Compound; Symmetry; Functional; Remark; Energy of H2's fragments side by side in r2SCAN [eV]
MgNi3B2 (10-10) surface; P6222; r2SCAN; on the MgNi side of (10−10), nearest to Ni; -1.56
Mg2Rh2Al (0 0 1) surface; I4/mmm; r2SCAN; on (001), nearest to Mg and Rh; -0.05
Er3Cu4Ge4 (0 1 1) surface; Immm; r2SCAN; on (011), nearest to Ge; -0.31